Nd₂LaNa₃S₆ (No. 12) was studied in r2SCAN+rVV10, where its minimum neodymium–sulfur bond distance d_min equals 2.84 angstrom, its minimum lanthanum–sulfur bond distance d_min equals 2.88 angstrom and its minimum sodium–sulfur bond distance d_min equals 2.92 angstrom.
PaCu2Sn (P63/mmc) was studied in DFT-r2SCAN, where its electronic density of states at the Fermi level N(EF) equals 0.44 per eV per atom.
Cu₃Rh₂Sc₄ (No. 12) was studied in DFT-r2SCAN, where its mean atomic volume equals 16 Å³/atom.
MoWSe₃S (No. 187) was studied in r2SCAN+rVV10, where its W 5d electron count per atom (filled states) equals 4.9, its occupied W 5d band center relative to the valence band maximum equals -3.56 eV, its Mo 4d electron count per atom (filled states) equals 5.2, its occupied Mo 4d band center relative to the valence band maximum equals -2.99 eV, its Se 4p electron count per atom (filled states) equals 4.2 and its occupied Se 4p band center relative to the valence band maximum equals -3.56 eV.
Sr2Pt4Ga3Bi (P-4m2) was studied in DFT-r2SCAN, where its total DOS at the Fermi energy calculated with SOC equals 0.38 per eV per atom.
AgC₃N₂H₆S (No. 2) was studied in r2SCAN+rVV10, where its elastic tensor component C44 equals 7.4 GPa, its elastic tensor component C55 equals 14.5 GPa, its elastic tensor component C66 equals 7.0 GPa, its elastic tensor component C14 equals -0.6 GPa, its elastic tensor component C15 equals -8.6 GPa and its elastic tensor component C16 equals -4.4 GPa.
Within DFT-r2SCAN, SnKCsF₆ (No. 149) is found to have a Cs 5p electron count per atom (filled states) of 6.0, an occupied Cs 5p band center relative to the valence band maximum of -3.81 eV, a K 3p electron count per atom (filled states) of 6.0, an occupied K 3p band center relative to the valence band maximum of -8.97 eV, a Sn 5s electron count per atom (filled states) of 0.5 and an occupied Sn 5s band center relative to the valence band maximum of -4.77 eV.
Tutton's salt Cs₂Mg(SO₄)₂·6H₂O was studied in DFT-r2SCAN, where its effective electron mass at 19° to the c direction equals 0.49 m_e, its effective electron mass at 19° to the a* axis equals 0.51 m_e and its electron effective mass along [010] equals 0.53 m_e.
Within DFT-r2SCAN, Sn₃PtPd₂La₃ (No. 189) is found to have a Bader volume averaged over La sites of 22.2 Å3, a Bader volume averaged over Pd sites of 25.0 Å3, a Bader volume averaged over Pt sites of 24.6 Å3 and a Bader volume averaged over Sn sites of 24.9 Å3.
Cs2ZnCl4 (Pnma) was studied in r2SCAN+rVV10, where its mean atomic volume equals 32 Å³/atom.
Within r2SCAN+rVV10, C₁₀H₁₂La₂O₁₆ (No. 14) is found to have a Pugh's ratio B/G of 2.19, a longitudinal sound velocity of 4.89 km/s, a transverse elastic wave velocity vt of 2.61 km/s, an average speed of sound of 2.91 km/s, a Debye temperature TD of 404 K and a glass limit of κ_lat of 1.2 W/(m K).
CrCsF₆ (No. 166) was studied in r2SCAN+U, where its Cr NQCC (absolute value) equals 45.5 MHz, its highest-frequency Cr NQR line equals 22.7 MHz, its electric field gradient Vzz at F equals 9.73 ×10²¹ V/m² and its asymmetry parameter of the electric field gradient at F equals 0.47.
C₁₂H₁₄Cl₂N₂ (No. 58) was studied in r2SCAN+rVV10, where its E_f equals -0.1 eV atom⁻¹.
TiCsAt₃ (No. 194) was studied in r2SCAN+rVV10, where its minimum titanium–astatine bond distance d_min equals 2.99 angstrom and its minimum cesium–astatine bond distance d_min equals 4.19 angstrom.
C₁₀H₁₄B₂CdCl₄N₂O₄ (No. 2) was studied in r2SCAN+rVV10, where its effective mass of electrons (11° from the normal to the a–c plane) equals 2.8 m_e and its effective mass mn* for electrons 10° away from the a axis equals 4.8 m_e.
TlBH4 (F-43m) was studied in r2SCAN shifted to the HSE06 gap, where its absorption threshold for vertical transitions at α = 10 μm⁻¹ equals 5.14 eV, its direct optical absorption coefficient α at λ = 589 nm equals 0.00 per μm and its maximum theoretical PV efficiency for a 0.5-micrometer-thick absorber (direct absorption only) equals 0.0 %.